Computed values

crystal & space group & system & method & remark & heat of formation [eV per atom] \\
\hline
ScGe$_2$Sb$_3$Te$_8$ & Cm & - & r2SCAN+rVV10 & - & -0.15 \\
Sn2Si3C4Ge & Imm2 & - & HSE06 & doubtful: it includes the strain energy of another functional's geometry & 0.40 \\
SnBiO$_2$Br & Fmm2 & - & HSE06 & - & -1.18 \\
ThCr2Si2-type Co$_2$SrSi$_2$ & - & - & HSE06 & doubtful: it includes the strain energy of another functional's geometry & -0.32 \\
Al$_4$Cu$_4$WTa$_3$ & Cm & - & AM05 & doubtful: it includes the strain energy of another functional's geometry & -0.22 \\
InAgSeTe & R3m & - & r2SCAN & - & -0.35 \\
ZnMgSr$_4$Sb$_4$ & Cm & - & SOGGA & - & -0.83 \\
Ga$_2$Cu$_4$ZrSc & P$\bar{6}$m2 & - & HSE06 & doubtful: it includes the strain energy of another functional's geometry & -0.38 \\
ZrSnGeSiO8 & Pm & - & MACE-MPA-0 (machine-learned potential) & - & -2.36 \\
PdNiIn3 & P-3m1 & - & rMS-RPBEl & doubtful: it includes the strain energy of another functional's geometry & -0.34 \\
K2TlBr3 & Immm & - & MACE-MPA-0 (machine-learned potential) & - & -1.60 \\
RhNaRb$_2$Cl$_6$ & P$\bar{3}$m1 & - & PET-OMAD-S (machine-learned potential) & - & -1.48 \\
Hf4S5SeTe2 & Pm & sheet, 1 layer & SevenNet-l3i5 (machine-learned potential) & doubtful: it includes the strain energy of another functional's geometry & -1.37 \\
RuTi$_4$ & R$\bar{3}$m & - & PET-MAD-S 1.6 (machine-learned potential) & - & -0.38 \\
Sn$_2$VTi$_5$O$_2$ & Amm2 & - & optPBE-vdW & doubtful: it includes the strain energy of another functional's geometry & -1.20 \\
Pb$_6$Se$_3$STe$_2$ & C2 & - & HSE06 & - & -0.53 \\